Computed values

Crystal, Space group, Functional, Result
TmPt9Bi2, "P-3m1, No. 164", r²SCAN, ρ 18.68 g/cm³; energy above the convex hull of competing phases 109 meV atom⁻¹; D(E_F) 0.50 per eV per atom
Hf5Te2, I4/mmm, r²SCAN+rVV10, incompressibility 61 GPa
niobium disulphide, "I4/mcm, No. 140", r²SCAN, volume per atom 23.4 A^3/atom
HgCdSeS, "I2_12_12_1, No. 24", r²SCAN+rVV10, ρ 6.53 g/cm³; energy above the convex hull of competing phases 41 meV atom⁻¹; crystal binding energy relative to isolated atoms 2.44 eV atom⁻¹